First-principles data

Compound; System; Theory; Remark; Result
clean anatase TiO2(101) surface; ordered monolayer of the sulfonic acid C6H6O3S (R-SO3H → RSO3* + H*, R = phenyl, H* on a surface anion), 3.45 × 10¹⁴ molecules/cm², 2 per cell; r2SCAN+rVV10 on rev-vdW-DF2 geometries; not checked against measurements; monolayer formation energy per molecule from the uncoated substrate and the vapor (negative values favorable) -2.14 eV
bare Co(0001); ordered monolayer of the phosphonic acid C8H19O3P (R-PO(OH)2 → RPO3* + H2, R = octyl), 3.17 molecules per nm², 1 per cell; r2SCAN+rVV10 on rev-vdW-DF2 geometries; not checked against measurements; "monolayer formation energy per molecule from the uncoated substrate and the vapor (negative values favorable) -1.84 eV; substrate workfunction (WF) before SAM deposition 5.14 eV"
bare Cu(100) substrate; ordered monolayer of the carboxylic acid C9H18O2 (R-COOH → RCOO* + ½ H2, R = octyl), 4.51 × 10¹⁴ molecules/cm², 2 per cell; r2SCAN+rVV10 on rev-vdW-DF2 geometries; not checked against measurements; "monolayer formation energy per molecule from the uncoated substrate and the vapor (negative values favorable) -1.80 eV; substrate workfunction (WF) before SAM deposition 4.65 eV"
bare rutile SnO2(110); ordered monolayer of the thiol C8H18S (R-SH → RS* + H*, R = octyl, H* on a surface anion), 4.66 molecules per nm², 2 per cell; rev-vdW-DF2; "not checked against measurements; sensitive to the slab's thickness; the slab's gap closes, so charge may pass between its sides"; "monolayer formation energy per molecule from the uncoated substrate and the vapor (negative values favorable) -1.84 eV; areal reaction energy ΔE/A (uncoated surface and gas as reference, ΔE < 0 favorable) -8.6 eV/nm²"